Calculated properties

At the r²SCAN+rVV10 level, β-PbO (temp. 300 K) shows a median speed of the phonons responsible for heat conduction along the hardest heat-flow direction of 1.0 km s⁻¹ and a median lifetime of heat-carrying phonons along the direction of lowest thermal conductivity of 58 ps.